Simulation summary

When Fe3Co3Ni2 (Fmmm, orthorhombic) is calculated with EAM (force field), the volume is 11.2 Å³ per atom.